First-principles data

r2SCAN meta-GGA predicts that Ti₈Pt₇Al₁₅ in Imm2, No. 44 has a DOS at E_F of 0.13 per eV per atom.

r2SCAN meta-GGA gives Sr7Ge6 in Pnma a minimum Ge–Ge interatomic distance of 2.53 angstrom and a nearest-neighbour Sr–Ge distance of 3.12 angstrom.

r2SCAN meta-GGA predicts that Ti₆C₂N in P4₂/mnm, No. 136 (remark: metallic, and in good metals electrons carry most of the heat) has an electronic heat conductivity λ_e at room temperature by the Wiedemann–Franz–Lorenz law of 27 W/mK, a Pugh ratio (K/G) of 1.64, a longitudinal speed of sound of 8.84 km/s, a speed of sound (transverse waves) of 5.13 km/s, a mean acoustic wave velocity of 5.69 km/s, a T_Debye of 724 K and a minimum lattice thermal conductivity κ_min of 1.9 W/mK.

r2SCAN meta-GGA gives VMnRu₂ in P4/mmm, No. 123 a maximum ρλ over the transport axes of 19.6 ×10⁻¹⁶ Ω m².

r2SCAN meta-GGA predicts that Hf₂FeNi in P4/mmm, No. 123 has a 400–700 nm absorption cross section per volume of a sphere in water in the small-particle limit of 15 μm²/μm³ and a 700–1350 nm absorption cross section per volume of a sphere in water in the small-particle limit of 7.3 μm²/μm³.

r2SCAN+U gives FeB₂O₄ in P1̄, No. 2 a Fe 3d electron count per atom (filled states) of 6.2, a band center ε_3d − E_VBM of occupied Fe states of -3.34 eV, a B 2p electron count per atom (filled states) of 1.0, a band center ε_2p − E_VBM of occupied B states of -7.04 eV, an O 2p electron count per atom (filled states) of 5.0 and a band center ε_2p − E_VBM of occupied O states of -5.00 eV.

r2SCAN meta-GGA gives Ag2Au2Sb in P4/mbm a maximum ρλ over the transport axes of 13.1 ×10⁻¹⁶ Ω m².

r2SCAN meta-GGA gives Hf₄Rh₇Si₆ in Im3̄m, No. 229 an interband imaginary permittivity ε″ at 3 eV of 18 and an interband imaginary permittivity ε″ at 5 eV of 13.

r2SCAN meta-GGA gives V₂FeCoP₂ in Pmc2₁, No. 26 a V 3d electron count per atom (filled states) of 4.1, a centre of gravity of the occupied V 3d states with respect to the Fermi energy of -2.43 eV, a Fe 3d electron count per atom (filled states) of 7.0, a centre of gravity of the occupied Fe 3d states with respect to the Fermi energy of -2.34 eV, a Co 3d electron count per atom (filled states) of 7.9 and a centre of gravity of the occupied Co 3d states with respect to the Fermi energy of -2.55 eV.

r2SCAN meta-GGA gives LaNiAuGe₂ in I4̄m2, No. 119 a La-5d N(E_F) per eV per La atom of 0.49, a La-4f N(E_F) per eV per La atom of 0.088, a Ni-3d N(E_F) per eV per Ni atom of 0.70, an Au-5d N(E_F) per eV per Au atom of 0.11, a Ge-4s N(E_F) per eV per Ge atom of 0.041 and a Ge-4p N(E_F) per eV per Ge atom of 0.26.

HSE06 hybrid DFT gives C₁₀H₁₃BiI₂O₂ in C2/c, No. 15 a calculated E_g (direct) of 3.64 eV, a calculated SOC-corrected band gap of 3.04 eV and a calculated lowest direct bandgap including spin-orbit interaction of 3.06 eV.

r2SCAN+rVV10 gives Rb2NaIrBr6 in P-3m1 a CBM effective mass of 1.00 m₀.